First-principles data

Task: estimate the PBE result for the (110) surface plane of Mn1 Ni2 [#139] (slab thickness = 9.3 Å).
Answer: mean nearest-neighbour (NN) spacing 2.449 angstrom, slab thickness between the outermost nuclei 7.853 angstrom and minimum distance between any two atoms 2.407 angstrom

Task: estimate the PBEsol result for the (001) surface plane of Ag1 Au4 [#12] (slab thickness = 18.4 Å).
Answer: mean nearest-neighbour (NN) spacing 2.838 angstrom, slab thickness between the outermost nuclei 16.98 angstrom and minimum distance between any two atoms 2.788 angstrom

Q: What does PBEsol give for the (100) surface of VNbO4 [Imm2] (5.9 Å film)?
A: The mean nearest-neighbour (NN) spacing is 1.829 angstrom, the slab thickness between the outermost nuclei is 5.194 angstrom and the minimum distance between any two atoms is 1.792 angstrom.

Task: estimate the PBEsol result for the (11-20) surface plane of Ge1 S1 [#160] (slab thickness = 16.9 Å).
Answer: mean nearest-neighbour (NN) spacing 2.446 angstrom, slab thickness between the outermost nuclei 14.95 angstrom and minimum distance between any two atoms 2.354 angstrom

Q: What does PBE+D3(BJ) give for a nanosheet of Bi1 Sb1 Se1 Te2 [#11] (1 layer thick)?
A: The mean nearest-neighbour (NN) spacing is 2.890 angstrom, the z$_{max}$ − z$_{min}$ of the atomic positions is 7.628 angstrom, the length of lattice vector a is 4.227 angstrom and the lattice parameter b is 7.304 angstrom.

Q: What does PBE give for the (10-10) surface plane of ordered Hg$_{0.5}$Zn$_{0.5}$Se [#186] (slab thickness = 3.7 Å)?
A: The mean nearest-neighbour (NN) spacing is 2.464 angstrom, the slab thickness between the outermost nuclei is 2.674 angstrom and the minimum distance between any two atoms is 2.401 angstrom.

Task: estimate the PBEsol result for the (100) surface plane of Ge1 Ni1 Ti1 [#62] (slab thickness = 12.3 Å).
Answer: mean nearest-neighbour (NN) spacing 2.372 angstrom, slab thickness between the outermost nuclei 11.44 angstrom and minimum distance between any two atoms 2.254 angstrom

Task: estimate the PBEsol result for the (010) surface plane of Hg1 Pb2 Sn1 [#8] (slab thickness = 6.8 Å).
Answer: mean nearest-neighbour (NN) spacing 3.013 angstrom, slab thickness between the outermost nuclei 4.686 angstrom and minimum distance between any two atoms 2.894 angstrom

Task: estimate the PBE result for the (010) surface of Pt2AgCu4Al3 [Cm] (4.2 Å film).
Answer: mean nearest-neighbour (NN) spacing 2.499 angstrom, slab thickness between the outermost nuclei 2.577 angstrom and minimum distance between any two atoms 2.448 angstrom

Task: estimate the r2SCAN result for the (010) surface plane of Ag1 Cu1 S1 [#63] (slab thickness = 10.1 Å).
Answer: mean nearest-neighbour (NN) spacing 2.267 angstrom, slab thickness between the outermost nuclei 9.389 angstrom and minimum distance between any two atoms 2.114 angstrom

Q: What does PBEsol give for the (010) surface plane of Ga1 N3 Sc2 [#71] (slab thickness = 6.7 Å)?
A: The mean nearest-neighbour (NN) spacing is 2.162 angstrom, the slab thickness between the outermost nuclei is 4.428 angstrom and the minimum distance between any two atoms is 2.099 angstrom.

Q: What does PBE give for the (100) surface plane of Ag3 K1 Se2 [#12] (slab thickness = 22.6 Å)?
A: The mean nearest-neighbour (NN) spacing is 2.789 angstrom, the slab thickness between the outermost nuclei is 21.19 angstrom and the minimum distance between any two atoms is 2.543 angstrom.

Task: estimate the PBEsol result for the (11-20) surface plane of Al1 Ga1 In1 P3 [#156] (slab thickness = 5.9 Å).
Answer: mean nearest-neighbour (NN) spacing 2.370 angstrom, slab thickness between the outermost nuclei 4.656 angstrom and minimum distance between any two atoms 2.321 angstrom

Q: What does PBEsol give for the (110) surface plane of chalcopyrite CuInSe$_2$ [#122] (slab thickness = 6.1 Å)?
A: The mean nearest-neighbour (NN) spacing is 2.405 angstrom, the slab thickness between the outermost nuclei is 4.508 angstrom and the minimum distance between any two atoms is 2.328 angstrom.

Q: What does PBEsol give for the (100) surface plane of epsilon-Ag$_3$Sn [#59] (slab thickness = 7.1 Å)?
A: The mean nearest-neighbour (NN) spacing is 2.910 angstrom, the slab thickness between the outermost nuclei is 5.006 angstrom and the minimum distance between any two atoms is 2.860 angstrom.

Task: estimate the PBE result for the (11-20) surface of SrHfCO [R3m] (3.4 Å film).
Answer: mean nearest-neighbour (NN) spacing 2.158 angstrom, slab thickness between the outermost nuclei 2.122 angstrom and minimum distance between any two atoms 2.028 angstrom

Task: estimate the PBE result for the (010) surface plane of Al3 Co1 Ni2 [#65] (slab thickness = 12.3 Å).
Answer: mean nearest-neighbour (NN) spacing 2.460 angstrom, slab thickness between the outermost nuclei 10.33 angstrom and minimum distance between any two atoms 2.419 angstrom

Q: What does PBE+D3(BJ) give for a nanosheet of Cd1 Pb1 Te2 [#160] (N = 2 layers)?
A: The mean nearest-neighbour (NN) spacing is 2.886 angstrom, the z$_{max}$ − z$_{min}$ of the atomic positions is 13.76 angstrom and the average interlayer spacing is 8.387 angstrom.

Task: estimate the PBE result for the (110) surface plane of Co1 Ni1 Si4 [#141] (slab thickness = 7.6 Å).
Answer: mean nearest-neighbour (NN) spacing 2.325 angstrom, slab thickness between the outermost nuclei 5.844 angstrom and minimum distance between any two atoms 2.291 angstrom

Q: What does PBEsol give for the (001) surface plane of rock salt ZrN [#225] (slab thickness = 6.8 Å)?
A: The mean nearest-neighbour (NN) spacing is 2.216 angstrom, the slab thickness between the outermost nuclei is 4.708 angstrom and the minimum distance between any two atoms is 2.148 angstrom.

Task: estimate the PBEsol result for the (110) surface of CoCuAl [F-43m] (3.9 Å film).
Answer: mean nearest-neighbour (NN) spacing 2.359 angstrom, slab thickness between the outermost nuclei 2.625 angstrom and minimum distance between any two atoms 2.350 angstrom

Q: What does PBEsol give for the (11-20) surface plane of S1 Te2 V2 [#187] (slab thickness = 7.5 Å)?
A: The mean nearest-neighbour (NN) spacing is 2.410 angstrom, the slab thickness between the outermost nuclei is 5.833 angstrom and the minimum distance between any two atoms is 2.162 angstrom.

Task: estimate the LDA result for the (100) surface of In5P2As2Sb [I-4m2] (6.4 Å film).
Answer: mean nearest-neighbour (NN) spacing 2.581 angstrom, slab thickness between the outermost nuclei 5.136 angstrom and minimum distance between any two atoms 2.522 angstrom

Task: estimate the LDA result for the (0001) surface of Ti2O3 [R-3c] (9.2 Å film).
Answer: mean nearest-neighbour (NN) spacing 1.911 angstrom, slab thickness between the outermost nuclei 7.896 angstrom and minimum distance between any two atoms 1.807 angstrom

Q: What does r²SCAN+D3(BJ) give for a nanosheet of CdI2-type MgI$_2$ [#164] (N = 3 layers)?
A: The mean nearest-neighbour (NN) spacing is 2.922 angstrom, the z$_{max}$ − z$_{min}$ of the atomic positions is 17.11 angstrom and the average interlayer spacing is 6.886 angstrom.

Q: What does PBEsol give for the (100) surface plane of Ag1 Au1 Sn1 [#107] (slab thickness = 5.5 Å)?
A: The mean nearest-neighbour (NN) spacing is 2.820 angstrom, the slab thickness between the outermost nuclei is 3.592 angstrom and the minimum distance between any two atoms is 2.754 angstrom.

Task: estimate the PBE result for the (010) surface plane of ordered Sn$_{0.5}$Ge$_{0.5}$Se$_{0.25}$Te$_{0.75}$ [#8] (slab thickness = 6.5 Å).
Answer: mean nearest-neighbour (NN) spacing 2.729 angstrom, slab thickness between the outermost nuclei 4.358 angstrom and minimum distance between any two atoms 2.569 angstrom

Q: What does PBE give for a slab cut parallel to the (100) plane of Ag3 Pd1 (~10 Å thick, outermost Pd replaced by Cd)?
A: The mean nearest-neighbour (NN) spacing is 2.865 angstrom, the z$_{max}$ − z$_{min}$ of the atomic positions is 8.566 angstrom and the shortest interatomic distance between a substituted site and the remainder of the film is 2.911 angstrom.

Q: What does PBEsol give for the (11-20) surface plane of ordered Sc$_{0.5}$In$_{0.5}$N [#156] (slab thickness = 3.5 Å)?
A: The mean nearest-neighbour (NN) spacing is 2.019 angstrom, the slab thickness between the outermost nuclei is 2.090 angstrom and the minimum distance between any two atoms is 1.996 angstrom.

Q: What does rVV10 give for a sheet of AlB3P4 [C2/m] (1 layer)?
A: The mean nearest-neighbour (NN) spacing is 1.938 angstrom, the z$_{max}$ − z$_{min}$ of the atomic positions is 3.621 angstrom, the length of lattice vector a is 6.625 angstrom and the lattice parameter b is 11.43 angstrom.

Task: estimate the r2SCAN result for the (110) surface plane of Ta1 Te4 [#124] (slab thickness = 13.8 Å).
Answer: mean nearest-neighbour (NN) spacing 2.846 angstrom, slab thickness between the outermost nuclei 13.39 angstrom and minimum distance between any two atoms 2.748 angstrom

Task: estimate the PBEsol result for the (100) surface plane of Cr1 O4 Sn1 [#65] (slab thickness = 13.0 Å).
Answer: mean nearest-neighbour (NN) spacing 1.900 angstrom, slab thickness between the outermost nuclei 12.66 angstrom and minimum distance between any two atoms 1.790 angstrom